DFT results

1. the reaction SiI2CH3* → SiICH3* + I* on Si-terminated hexagonal MoSi2(10-11): harmonic transition-state theory on r2SCAN+rVV10//rev-vdW-DF2 (remark: the same calculation in rev-vdW-DF2 missed its lab check on barriers; the surface itself rearranges) 200 °C forward rate constant, log10(k/s⁻¹) 11.1, 300 °C forward rate constant, log10(k/s⁻¹) 11.4, 400 °C forward rate constant, log10(k/s⁻¹) 11.6, log10 of the site-normalized backward rate constant in s⁻¹ at unit coverages, 300 °C 3.5
2. the reaction IrCl(CO)2* → IrCl(CO)* + CO* on Ir(111) precovered with 3.9 CO per nm², 1.03 nm² cell: harmonic transition-state theory on rev-vdW-DF2 (remark: this method missed its lab check on clean surfaces' barriers; the barrier may be too high, as the path starts above the reactants' lowest state) 200 °C forward rate constant, log10(k/s⁻¹) 8.2, 300 °C forward rate constant, log10(k/s⁻¹) 9.0, 400 °C forward rate constant, log10(k/s⁻¹) 9.5, log10 of the site-normalized backward rate constant in s⁻¹ at unit coverages, 300 °C 7.9
3. the reaction cyclo[C(CHCH)CHCHCHCH]* → cyclo[C(CHC)CHCHCHCH]* + H* on Ru(0001): harmonic transition-state theory on r2SCAN+rVV10//rev-vdW-DF2 (remark: the same calculation in rev-vdW-DF2 missed its lab check on barriers) 200 °C forward rate constant, log10(k/s⁻¹) 10.5, 300 °C forward rate constant, log10(k/s⁻¹) 11.0, 400 °C forward rate constant, log10(k/s⁻¹) 11.4, log10 of the site-normalized backward rate constant in s⁻¹ at unit coverages, 300 °C 7.6
4. reaction MoH2Cp2* → MoH2(cyclo[CCHCHCHCH])(Cp)* + H* on Mo(321): harmonic transition-state theory on optB88-vdW//rev-vdW-DF2 (remark: the same calculation in rev-vdW-DF2 missed its lab check on barriers; it probably has a faster way to split) 200 °C forward rate constant, log10(k/s⁻¹) 7.5, 300 °C forward rate constant, log10(k/s⁻¹) 8.3, 400 °C forward rate constant, log10(k/s⁻¹) 8.8, log10 of the site-normalized backward rate constant in s⁻¹ at unit coverages, 300 °C -3.6, log10 of the reactive sticking coefficient at 300 °C 0.0
5. reaction dmap* → CH3N(CH2)CH2CH(CH3)O* + H* on Ni-terminated δ-Ni2Si(100) (axes b < a < c), dmap: 1-dimethylamino-2-propoxide: harmonic transition-state theory on optB88-vdW//rev-vdW-DF2 (remark: the same calculation in rev-vdW-DF2 missed its lab check on barriers) 200 °C forward rate constant, log10(k/s⁻¹) 2.5, 300 °C forward rate constant, log10(k/s⁻¹) 4.3, 400 °C forward rate constant, log10(k/s⁻¹) 5.6, log10 of the site-normalized backward rate constant in s⁻¹ at unit coverages, 300 °C 7.4
6. reaction NHNH* → 2 NH* on N-terminated ε-TaN(10-11): harmonic transition-state theory on RPBE//rev-vdW-DF2 200 °C forward rate constant, log10(k/s⁻¹) 4.5, 300 °C forward rate constant, log10(k/s⁻¹) 6.1, 400 °C forward rate constant, log10(k/s⁻¹) 7.3, log10 of the site-normalized backward rate constant in s⁻¹ at unit coverages, 300 °C -13.4, log10 of the reactive sticking coefficient at 300 °C 0.0
7. the reaction AlHCl2* → AlCl2* + H* on Al-terminated RuAl(100): harmonic transition-state theory on RPBE//rev-vdW-DF2 200 °C forward rate constant, log10(k/s⁻¹) 3.1, 300 °C forward rate constant, log10(k/s⁻¹) 5.0, 400 °C forward rate constant, log10(k/s⁻¹) 6.3, log10 of the site-normalized backward rate constant in s⁻¹ at unit coverages, 300 °C 10.8, log10 of the reactive sticking coefficient at 300 °C 0.0
8. elementary step cyclo[CH(SiI$_2$)CHCHCHCH]* ⟶ cyclo[CH(SiI)CHCHCHCH]* + I* on the Si-terminated (111) facet of TiSi$_2$ in the C54 structure: harmonic transition-state theory on r2SCAN+rVV10//rev-vdW-DF2 (remark: the same calculation in rev-vdW-DF2 missed its lab check on barriers) 200 °C forward rate constant, log10(k/s⁻¹) 11.5, 300 °C forward rate constant, log10(k/s⁻¹) 11.7, 400 °C forward rate constant, log10(k/s⁻¹) 11.8, log10 of the site-normalized backward rate constant in s⁻¹ at unit coverages, 300 °C 10.0
9. SiHCl* → SiCl* + H* on Co(0001): harmonic transition-state theory on rev-vdW-DF2 (remark: this method missed its lab check on barriers; the path may rise further; only an estimate, as no saddle converged; further bonds break past the saddle) 200 °C forward rate constant, log10(k/s⁻¹) 9.3, 300 °C forward rate constant, log10(k/s⁻¹) 10.0, 400 °C forward rate constant, log10(k/s⁻¹) 10.4, log10 of the site-normalized backward rate constant in s⁻¹ at unit coverages, 300 °C 4.7
10. the reaction SiH2N(CH3)2* → SiHN(CH3)2* + H* on Ru/Si-terminated CsCl-type RuSi(110): harmonic transition-state theory on rev-vdW-DF2 (remark: this method missed its lab check on barriers) 200 °C forward rate constant, log10(k/s⁻¹) 9.1, 300 °C forward rate constant, log10(k/s⁻¹) 10.0, 400 °C forward rate constant, log10(k/s⁻¹) 10.5, log10 of the site-normalized backward rate constant in s⁻¹ at unit coverages, 300 °C 10.6
11. HCl* dissociation to Cl* and H* on the Al/Rh-terminated RhAl(110) surface: harmonic transition-state theory on r2SCAN+rVV10//rev-vdW-DF2 (remark: the same calculation in rev-vdW-DF2 missed its lab check on barriers) 200 °C forward rate constant, log10(k/s⁻¹) 13.0, 300 °C forward rate constant, log10(k/s⁻¹) 12.8, 400 °C forward rate constant, log10(k/s⁻¹) 12.7, log10 of the site-normalized backward rate constant in s⁻¹ at unit coverages, 300 °C -1.1, log10 of the reactive sticking coefficient at 300 °C 0.0
12. reaction Co(tmeda)Cl2* + Al(N(CH3)2)2* → Co(tmeda)Cl* + Al(N(CH3)2)2Cl* on Al/Co-terminated CoAl(110), tmeda: tetramethylethylenediamine: harmonic transition-state theory on optB88-vdW//rev-vdW-DF2 (remark: the same calculation in rev-vdW-DF2 missed its lab check on barriers; close to its periodic image, so may depend on the cell's size; only an estimate, as no saddle converged) lg(k$_f$/s⁻¹) at 200 °C, site-normalised, unit coverages 5.5, lg(k$_f$/s⁻¹) at 300 °C, site-normalised, unit coverages 6.6, lg(k$_f$/s⁻¹) at 400 °C, site-normalised, unit coverages 7.4, log10 of the site-normalized backward rate constant in s⁻¹ at unit coverages, 300 °C -1.7
13. reaction RhCp(CO)2* → Rh(cyclo[CCHCHCHCH])(CO)2* + H* on Rh(211): harmonic transition-state theory on r2SCAN+rVV10//rev-vdW-DF2 (remark: the same calculation in rev-vdW-DF2 missed its lab check on barriers; a bond is so stretched that an adsorbate may be little more than its pieces; the barrier may be too low, as DFT didn't follow the whole path; it probably has a faster way to split; the slab's lower magnetic state isn't used) 200 °C forward rate constant, log10(k/s⁻¹) 8.4, 300 °C forward rate constant, log10(k/s⁻¹) 9.2, 400 °C forward rate constant, log10(k/s⁻¹) 9.8
14. CHNH* → CNH* + H* on Cu(111): harmonic transition-state theory on rev-vdW-DF2 (remark: this method missed its lab check on barriers) 200 °C forward rate constant, log10(k/s⁻¹) 5.3, 300 °C forward rate constant, log10(k/s⁻¹) 6.8, 400 °C forward rate constant, log10(k/s⁻¹) 7.9, log10 of the site-normalized backward rate constant in s⁻¹ at unit coverages, 300 °C 5.7
15. the reaction Ti(NH)I4* → TiI4* + NH* on N/Ti-terminated TiN(100): harmonic transition-state theory on r2SCAN+rVV10//rev-vdW-DF2 (remark: the same calculation in rev-vdW-DF2 missed its lab check on barriers; the saddle has no imaginary mode on a rigid slab) 200 °C forward rate constant, log10(k/s⁻¹) -11.6, 300 °C forward rate constant, log10(k/s⁻¹) -7.5, 400 °C forward rate constant, log10(k/s⁻¹) -4.6
16. *IrH(PF$_3$)$_4$ → *Ir(PF$_3$)$_4$ + *H on the Al/Ir-terminated IrAl(110) facet: harmonic transition-state theory on r2SCAN+rVV10//rev-vdW-DF2 (remark: the same calculation in rev-vdW-DF2 missed its lab check on barriers; no saddle, as the path falls straight to the products; further bonds break past the saddle) 200 °C forward rate constant, log10(k/s⁻¹) 9.3, 300 °C forward rate constant, log10(k/s⁻¹) 9.8, 400 °C forward rate constant, log10(k/s⁻¹) 10.2, log10 of the site-normalized backward rate constant in s⁻¹ at unit coverages, 300 °C -3.4, log10 of the reactive sticking coefficient at 300 °C -2.1
17. surface reaction cyclo[CH(SiCl)CHCHCHCH](ads) → cyclo[CH(Si)CHCHCHCH](ads) + Cl(ads) on NiSi(111) with mixed Ni/Si termination: harmonic transition-state theory on r2SCAN+rVV10//rev-vdW-DF2 (remark: the same calculation in rev-vdW-DF2 missed its lab check on barriers) 200 °C forward rate constant, log10(k/s⁻¹) 8.1, 300 °C forward rate constant, log10(k/s⁻¹) 9.0, 400 °C forward rate constant, log10(k/s⁻¹) 9.6, log10 of the site-normalized backward rate constant in s⁻¹ at unit coverages, 300 °C 2.1
18. the reaction cyclo[CCCHCHCHCH]* → CHCHCHCHCC* on Si-terminated tetragonal WSi2(112): harmonic transition-state theory on optB88-vdW//rev-vdW-DF2 (remark: the same calculation in rev-vdW-DF2 missed its lab check on barriers; the surface itself rearranges) 200 °C forward rate constant, log10(k/s⁻¹) -4.3, 300 °C forward rate constant, log10(k/s⁻¹) -1.3, 400 °C forward rate constant, log10(k/s⁻¹) 0.8, log10 k$_r$ (s⁻¹) for the reverse reaction at 300 °C 3.8
19. bond-scission step SiI$_3$N(C(CH$_3$)(NCH(CH$_3$)$_2$))(CH(CH$_3$)$_2$)(ad) → I(ad) + SiI$_2$N(C(CH$_3$)(NCH(CH$_3$)$_2$))(CH(CH$_3$)$_2$)(ad) on the Si-terminated (111) facet of NiSi$_2$: harmonic transition-state theory on optB88-vdW//rev-vdW-DF2 (remark: the same calculation in rev-vdW-DF2 missed its lab check on barriers; a lower, chelated state may have been missed; the barrier may be too low, as DFT didn't follow the whole path) 200 °C forward rate constant, log10(k/s⁻¹) 10.4, 300 °C forward rate constant, log10(k/s⁻¹) 10.9, 400 °C forward rate constant, log10(k/s⁻¹) 11.2